{"formula": "TiN (titanium(III) nitride)", "sg": "#225", "case": "under [111] uniaxial compressive stress", "xc": "PBEsol", "compressive Cauchy stress at a compressive strain of 21% [GPa]": 68.1, "compressive Cauchy stress at a compressive strain of 22% [GPa]": 65.7}
{"formula": "TaN (tantalum(III) nitride)", "sg": "#187", "case": "WC-type phase, compressed in the [21̄1̄0] direction under uniaxial stress conditions", "xc": "RPBE", "compressive Cauchy stress at a compressive strain of 0.8% [GPa]": 4.39, "compressive Cauchy stress at a compressive strain of 2% [GPa]": 11.6, "compressive Cauchy stress at a compressive strain of 4% [GPa]": 25.4, "compressive Cauchy stress at a compressive strain of 6% [GPa]": 41.4, "compressive Cauchy stress at a compressive strain of 8% [GPa]": 59.2, "compressive Cauchy stress at a compressive strain of 10% [GPa]": 79.6}
{"formula": "Cu", "sg": "Fm-3m", "case": "in compression along [110], other stresses relaxed", "xc": "PBEsol", "compressive Cauchy stress at a compressive strain of 0.8% [GPa]": 1.41, "compressive Cauchy stress at a compressive strain of 2% [GPa]": 3.89, "compressive Cauchy stress at a compressive strain of 4% [GPa]": 9.16, "compressive Cauchy stress at a compressive strain of 6% [GPa]": 15.9}
{"formula": "MoSi₂ (moly disilicide)", "sg": "#139", "case": "C11b crystal, compressed along [001], cell otherwise free to relax", "xc": "r²SCAN", "remark": "past the first instability in r2SCAN", "compressive Cauchy stress at a compressive strain of 30% [GPa]": 419.2}
{"formula": "NiSi (nickel monosilicide)", "sg": "#62", "case": "structure type: MnP, cell edges: b < a < c, loading: [010] compression, stress state: uniaxial", "xc": "PBEsol", "remark": "not well converged with the k-mesh, so an early peak may not be real", "compressive Cauchy stress at a compressive strain of 5% [GPa]": 2.59, "compressive Cauchy stress at a compressive strain of 6% [GPa]": 2.19}
{"formula": "GaN", "sg": "P63mc", "case": "wurtzite structure, in compression along [2-1-10], other stresses relaxed", "xc": "RPBE", "compressive Cauchy stress at a compressive strain of 12% [GPa]": 40.9, "compressive Cauchy stress at a compressive strain of 14% [GPa]": 50.6}
{"formula": "HfO₂ (hafnium(IV) oxide)", "sg": "#14", "case": "baddeleyite-type, a < b < c setting, β = 100°, [100] compression with zero transverse and shear stresses", "xc": "PBEsol", "compressive Cauchy stress at a compressive strain of 0.8% [GPa]": 1.76, "compressive Cauchy stress at a compressive strain of 2% [GPa]": 4.29, "compressive Cauchy stress at a compressive strain of 4% [GPa]": 8.11, "compressive Cauchy stress at a compressive strain of 6% [GPa]": 11.4, "compressive Cauchy stress at a compressive strain of 8% [GPa]": 13.8, "compressive Cauchy stress at a compressive strain of 10% [GPa]": 15.2}
{"formula": "Si₃N₄ (trisilicon tetranitride)", "sg": "#176", "case": "β-Si₃N₄ structure, uniaxial compression along [0001], all other stress components relaxed", "xc": "RPBE", "remark": "past the first instability in r2SCAN", "compressive Cauchy stress at a compressive strain of 24% [GPa]": 212.9, "compressive Cauchy stress at a compressive strain of 25% [GPa]": 228.6, "compressive Cauchy stress at a compressive strain of 25.5% [GPa]": 226.2, "compressive Cauchy stress at a compressive strain of 26% [GPa]": 176.4}
{"formula": "CoSi₂ (cobalt disilicide)", "sg": "#225", "case": "CaF2-type, [111] compression, all other stresses relaxed to zero", "xc": "RPBE", "remark": "past the first instability in r2SCAN", "compressive Cauchy stress at a compressive strain of 20% [GPa]": 52.2}
{"formula": "Mo (molybdenum)", "sg": "#229", "case": "under [111] uniaxial compressive stress", "xc": "PBEsol", "remark": "past the first instability in r2SCAN", "compressive Cauchy stress at a compressive strain of 24% [GPa]": 214.7, "compressive Cauchy stress at a compressive strain of 26% [GPa]": 261.9, "compressive Cauchy stress at a compressive strain of 28% [GPa]": 317.3, "compressive Cauchy stress at a compressive strain of 30% [GPa]": 385.2}
{"formula": "SiO₂ (silicon(IV) oxide)", "sg": "#152", "case": "α-quartz phase, under uniaxial compressive stress along [21̄1̄0]", "xc": "PBEsol", "compressive Cauchy stress at a compressive strain of 12% [GPa]": 9.01, "compressive Cauchy stress at a compressive strain of 14% [GPa]": 10.2, "compressive Cauchy stress at a compressive strain of 16% [GPa]": 11.1, "compressive Cauchy stress at a compressive strain of 17.1% [GPa]": 11.2, "compressive Cauchy stress at a compressive strain of 18% [GPa]": 11.2, "compressive Cauchy stress at a compressive strain of 19% [GPa]": 10.7}
{"formula": "Rh (elemental rhodium)", "sg": "#225", "case": "under [111] uniaxial compressive stress", "xc": "r²SCAN", "remark": "run without spin, though a magnetic state lies lower at the highest stress", "compressive Cauchy stress at a compressive strain of 0.8% [GPa]": 3.95, "compressive Cauchy stress at a compressive strain of 2% [GPa]": 10.2, "compressive Cauchy stress at a compressive strain of 4% [GPa]": 21.8, "compressive Cauchy stress at a compressive strain of 6% [GPa]": 34.2, "compressive Cauchy stress at a compressive strain of 8% [GPa]": 46.8, "compressive Cauchy stress at a compressive strain of 10% [GPa]": 58.6}
{"formula": "WSi₂ (tungsten silicide)", "sg": "#139", "case": "C11b crystal, compressed along [001], cell otherwise free to relax", "xc": "PBEsol", "compressive Cauchy stress at a compressive strain of 0.8% [GPa]": 4.38, "compressive Cauchy stress at a compressive strain of 2% [GPa]": 11.5, "compressive Cauchy stress at a compressive strain of 4% [GPa]": 25.0, "compressive Cauchy stress at a compressive strain of 6% [GPa]": 40.7, "compressive Cauchy stress at a compressive strain of 8% [GPa]": 58.9, "compressive Cauchy stress at a compressive strain of 10% [GPa]": 79.8}
{"formula": "LiNbO₃ (lithium metaniobate)", "sg": "#161", "case": "LiNbO₃-type phase, compressed in the [0001] direction under uniaxial stress conditions", "xc": "RPBE", "compressive Cauchy stress at a compressive strain of 0.8% [GPa]": 1.41, "compressive Cauchy stress at a compressive strain of 2% [GPa]": 3.50, "compressive Cauchy stress at a compressive strain of 4% [GPa]": 7.14, "compressive Cauchy stress at a compressive strain of 6% [GPa]": 10.9, "compressive Cauchy stress at a compressive strain of 8% [GPa]": 14.6, "compressive Cauchy stress at a compressive strain of 10% [GPa]": 18.5}
{"formula": "AlN (aluminium nitride)", "sg": "#186", "case": "hexagonal wurtzite, compressive loading parallel to [21̄1̄0], cell otherwise free to deform", "xc": "r²SCAN", "remark": "past the first instability in r2SCAN", "compressive Cauchy stress at a compressive strain of 16% [GPa]": 89.5, "compressive Cauchy stress at a compressive strain of 18% [GPa]": 107.2, "compressive Cauchy stress at a compressive strain of 20% [GPa]": 130.2, "compressive Cauchy stress at a compressive strain of 22% [GPa]": 154.2, "compressive Cauchy stress at a compressive strain of 24% [GPa]": 183.7, "compressive Cauchy stress at a compressive strain of 26% [GPa]": 216.0}
{"formula": "GaAs", "sg": "F-43m", "case": "in compression along [110], other stresses relaxed", "xc": "PBEsol", "remark": "past the first instability in r2SCAN", "compressive Cauchy stress at a compressive strain of 15.5% [GPa]": 20.6, "compressive Cauchy stress at a compressive strain of 16% [GPa]": 20.6, "compressive Cauchy stress at a compressive strain of 16.5% [GPa]": 20.4, "compressive Cauchy stress at a compressive strain of 17% [GPa]": 19.5, "compressive Cauchy stress at a compressive strain of 18% [GPa]": 15.1}